{"compound": "InGaZnO4 (R3m) containing 1.4×10²¹ cm⁻³ of W_Zn defects (11.1% of Zn sites)", "system": "crystal with Ga and Zn in separate layers, periodic array of neutral dopants, at the undoped r2SCAN lattice, site symmetry m", "method": "r2SCAN", "remark": "not checked against measurements; the cell's shape limits the site symmetry", "average W nearest-neighbor distance [angstrom]": 1.999, "d_min(W–NN) [angstrom]": 1.931, "d_max(W–NN) [angstrom]": 2.183, "W displacement from the substitutional site [angstrom]": 0.13, "average bond length of the replaced host atom before doping [angstrom]": 1.987}